Computed values

B20 manganese monogermanide | PBE | net spin moment 1.0 Bohr magnetons per atom [measured: saturation moment per atom 0.95 μB (B20, in a saturating field, 5 K, approximate; field-induced technical saturation above about 13 T, helimagnet, magnetization curves)]
rhombohedral ordered CdS0.6Se0.2Te0.2 in R3m, No. 160 | PBE (remark: doubtful: it includes the strain energy of another functional's geometry) | formation enthalpy -0.6 eV atom⁻¹
CdHgTe2 in P-4m2 | PET-MAD-S 1.6 (machine-learned potential) | Debye temperature Θ_D from the average sound velocity 115.0 K
orthorhombic TiLuB4 in Immm, No. 71 | rev-vdW-DF2 (remark: doubtful: it includes the strain energy of another functional's geometry) | alloy formation enthalpy from the P6/mmm parent compounds LuB2 and TiB2 60.80 meV per atom
rhombohedral ordered Mg0.4Zn0.6S in R3m, No. 160, Sb_Mg defect (site 2 of 2), 1 out of 8 | r2SCAN | ΔE_sub 5.3 eV
hexagonal NbZrN2 in P-6m2, No. 187, (11-20) slab, 9.2 Å thin film | LDA | average DOS within approximately ±0.2 eV of the Fermi level 0.579 states/eV per atom
monoclinic ordered In0.4Ga0.6P0.4As0.6 in Cm, No. 8, neutral V_Ga defect (next to 2 As and 2 P), 30-atom simulation cell | PBEsol0 (remark: doubtful) | net spin magnetisation per cell 2.998 μ_B
Na3OCl in Pm-3m | PBEsol | calculated largest gap near E_F 2.070 eV | calculated occupied-unoccupied gap 2.070 eV
orthorhombic SnBi2GeO7 in Imma, No. 74 | PBE | formation enthalpy -1.5 eV atom⁻¹
monoclinic GaAl2In3N6 in Cm, No. 8 | PBE | calculated bandgap 0.9 eV
trigonal ordered In0.5Ga0.5P in P3m1, No. 156 | HSE06@PBE | calculated bandgap 1.4 eV [measured: In0.5Ga0.5P (phase not stated): band gap 1.8 eV]
RuTi, (110) film, about 9 Å thick, with Ir for the outermost Ru | LDA | vacuum work function 4.8 eV
triclinic ReMoS2Se2 in P1, No. 1, neutral V_Se defect (site 4 of 4), vs. pure elements, 24 atoms/cell | rev-vdW-DF2 (remark: doubtful: it includes the strain energy of another functional's geometry) | formation energy E_f 1.4 eV
monoclinic PtHfSe3Te in Pm, No. 6 | optB88-vdW | average DOS within approximately ±0.4 eV of the Fermi level 0.227 states/eV per atom | shear modulus (VRH average) 19.54 GPa | VRH Young's modulus 49.37 GPa | VRH Poisson's ratio 0.263
tetragonal ordered InP0.5As0.5 in I-42d, No. 122, (110) slab, 4.2 Å thin film | PBEsol | E_surf 0.5 J/m²
Ga2Al3P4As in R3m, (11-20) surface, 3.9 Å film | PBE | ionization potential 5.8 eV
SnSiO4 in C2221 | PBEsol | shear modulus (VRH average) 15.83 GPa | VRH Young's modulus 31.54 GPa
Ir2GaPb in P-6m2 | PW91 (remark: doubtful) | average DOS within approximately ±0.2 eV of the Fermi level 0.433 states/eV per atom
trigonal Al2LaGe2 in P-3m1, No. 164, (11-20) slab, 6.5 Å thin film | r2SCAN | vacuum work function 3.6 eV
monoclinic Al8C3Si3 in Cm, No. 8 | SCAN | average DOS within approximately ±0.4 eV of the Fermi level 0.166 states/eV per atom
rhombohedral MgPbSeTe in R3m, No. 160, (11-20) slab, 4.3 Å thin film | PBE | E_surf 0.2 J/m²
B2 AlPd in Pm-3m, (110) surface, 10.8 Å film | MEAM (force field) | E_surf 1.5 J/m²
anti-CdI2-type dititanium monoxide, (11-20) slab, 7.4 Å thin film | MACE-MPA-0 (machine-learned potential) | E_surf 1.8 J/m²
rhombohedral silver antimony ditelluride (AgSbTe2) in R-3m, No. 166 | LDA | average DOS within approximately ±0.4 eV of the Fermi level 0.258 states/eV per atom
orthorhombic ordered Ge0.375Si0.625 in Amm2, No. 38 | PET-OMat-S (machine-learned potential) | Debye temperature Θ_D from the average sound velocity 468.9 K
LiNbO3-type zinc metagermanate in R3c, No. 161, Bi_Zn defect, x_Bi = 25% | r2SCAN | calculated largest gap near E_F 1.553 eV | calculated occupied-unoccupied gap 0.000 eV
TiMo3CN in Imm2, (010) surface, 4.2 Å film | PBEsol | average DOS within approximately ±0.2 eV of the Fermi level 0.656 states/eV per atom
hexagonal Li3P in P63/mmc, (10-10) surface, 3.6 Å film | PBEsol | nearest-neighbor distance averaged over all atoms 2.277 Å | extent of the slab's atomic coordinates along the surface normal 2.683 Å | minimum interatomic distance 2.217 Å
cubic PtCu3 in Pm-3m, No. 221, (111) slab, 6.5 Å thin film | LDA (remark: doubtful: it includes the strain energy of another functional's geometry) | E_surf 2.2 J/m²
rhombohedral CoPtOSe in R3m, No. 160, (11-20) slab, 6.1 Å thin film | PBE | average DOS within approximately ±0.2 eV of the Fermi level 0.529 states/eV per atom
monoclinic AuRbI3 in C2/m, No. 12 | SevenNet-0+D3(BJ) (machine-learned potential) | formation enthalpy -0.9 eV atom⁻¹
orthorhombic magnesium germanium diarsenide (MgGeAs2) in Pna21, No. 33, (010) slab, 8.4 Å thin film | PBEsol+D3 (remark: doubtful: it includes the strain energy of another functional's geometry) | E_surf 0.7 J/m²